{"formula": "In (indium)", "case": "(001) slab, t ≈ 9 Å, outermost In atoms replaced with Al", "xc": "r2SCAN meta-GGA", "remark": "doubtful", "density of states within about 0.2 eV of the Fermi level [states/eV per atom]": 0.347}
{"formula": "MnZnPd2", "sg": "Pmmm, #47", "xc": "DFT (PBE)", "density of states within about 0.2 eV of the Fermi level [states/eV per atom]": 0.308, "mean Fermi velocity [10⁵ m/s]": 6.288, "spin polarisation near the Fermi level [%]": -14.66, "largest spin moment on one atom [μB]": 3.801}
{"formula": "Ru3Ga4", "sg": "C2/m, #12", "xc": "DFT (PBEsol)", "density of states within about 0.2 eV of the Fermi level [states/eV per atom]": 0.748}
{"formula": "L11 CuNi", "sg": "R-3m, #166", "xc": "r2SCAN meta-GGA", "remark": "doubtful", "density of states within about 0.2 eV of the Fermi level [states/eV per atom]": 0.799}
{"formula": "HfSeTe", "sg": "P3m1", "case": "sheet, 3 layers", "xc": "DFT-LDA", "density of states within about 0.2 eV of the Fermi level [states/eV per atom]": 0.227}
{"formula": "(10-10) MgAl surface", "sg": "R-3m, #166", "case": "d_slab = 5.3 Å", "xc": "DFT-LDA", "density of states within about 0.2 eV of the Fermi level [states/eV per atom]": 0.423}
{"formula": "Cu3Al2", "case": "(001) slab, approximately 10 Å in thickness, {103}-oriented in the parent tetragonal frame, indium in place of the outermost aluminum", "xc": "PW91", "remark": "doubtful", "density of states within about 0.2 eV of the Fermi level [states/eV per atom]": 0.330}
{"formula": "TaB (tantalum monoboride)", "sg": "Cmcm, #63", "case": "(001) surface, d_slab = 6.3 Å", "xc": "DFT (PBE)", "density of states within about 0.2 eV of the Fermi level [states/eV per atom]": 0.362}
{"formula": "4Hc-tantalum diselenide", "case": "isolated sheet, 3L", "xc": "rev-vdW-DF2", "density of states within about 0.2 eV of the Fermi level [states/eV per atom]": 0.782}
{"formula": "(110) Ta3MoCo2 surface", "sg": "Fmm2, #42", "case": "d_slab = 4.2 Å", "xc": "DFT (PBEsol)", "density of states within about 0.2 eV of the Fermi level [states/eV per atom]": 1.177}
{"formula": "(10-10) Au2CuSn3 surface", "sg": "P-3m1, #164", "case": "d_slab = 7.4 Å", "xc": "r2SCAN meta-GGA", "density of states within about 0.2 eV of the Fermi level [states/eV per atom]": 0.529}
{"formula": "(10-10) Co2NiSi6 surface", "sg": "P-3m1, #164", "case": "d_slab = 6.6 Å", "xc": "r2SCAN meta-GGA", "density of states within about 0.2 eV of the Fermi level [states/eV per atom]": 0.473}
{"formula": "(010) HfIn surface", "sg": "Pnma, #62", "case": "d_slab = 4.1 Å", "xc": "DFT (PBEsol)", "density of states within about 0.2 eV of the Fermi level [states/eV per atom]": 0.895}
{"formula": "(110) fcc thorium surface", "case": "d_slab = 7.0 Å", "xc": "r2SCAN meta-GGA", "remark": "doubtful", "density of states within about 0.2 eV of the Fermi level [states/eV per atom]": 1.474}
{"formula": "MgAl2", "sg": "Cmmm, #65", "xc": "DFT-LDA", "density of states within about 0.2 eV of the Fermi level [states/eV per atom]": 0.395}
{"formula": "Fe3Si", "sg": "Fm-3m", "case": "(110) surface, 7.8 Å film", "xc": "DFT (PBEsol)", "density of states within about 0.2 eV of the Fermi level [states/eV per atom]": 0.880, "spin polarisation near the Fermi level [%]": -30.75, "largest spin moment on one atom [μB]": 2.570}
{"formula": "Ta (tantalum)", "sg": "Im-3m, #229", "case": "(110) surface, d_slab = 11.6 Å", "xc": "r²SCAN+rVV10", "density of states within about 0.2 eV of the Fermi level [states/eV per atom]": 1.252}
{"formula": "In2Te2S", "sg": "Cm, #8", "xc": "DFT (PBEsol)", "density of states within about 0.2 eV of the Fermi level [states/eV per atom]": 0.093}
{"formula": "(001) Ni2Cu3 surface", "sg": "C2/m, #12", "case": "d_slab = 11.8 Å", "xc": "DFT (PBEsol)", "density of states within about 0.2 eV of the Fermi level [states/eV per atom]": 1.097}
{"formula": "(11-20) SrMgCuSb2 surface", "sg": "P3m1, #156", "case": "d_slab = 8.9 Å", "xc": "PBE+D3", "remark": "doubtful", "density of states within about 0.2 eV of the Fermi level [states/eV per atom]": 0.222}
{"formula": "(001) silicon-II surface", "case": "d_slab = 4.6 Å", "xc": "DFT-LDA", "remark": "doubtful", "density of states within about 0.2 eV of the Fermi level [states/eV per atom]": 0.430}
{"formula": "HfCd", "case": "(110) slab, t_film ≈ 9 Å, surface ∥ parent {100}_cubic, outermost Cd → Li", "xc": "DFT (PBEsol)", "density of states within about 0.2 eV of the Fermi level [states/eV per atom]": 1.071}
{"formula": "(010) CrTiHfN3 surface", "sg": "Imm2, #44", "case": "d_slab = 6.5 Å", "xc": "optB88-vdW", "density of states within about 0.2 eV of the Fermi level [states/eV per atom]": 0.381, "spin polarisation near the Fermi level [%]": -4.77, "largest spin moment on one atom [μB]": 3.077}
{"formula": "NbMo2", "case": "(10-10) slab, t_film ≈ 12 Å, surface ∥ parent {211}_cubic, outermost Mo → W", "xc": "DFT-LDA", "density of states within about 0.2 eV of the Fermi level [states/eV per atom]": 0.722}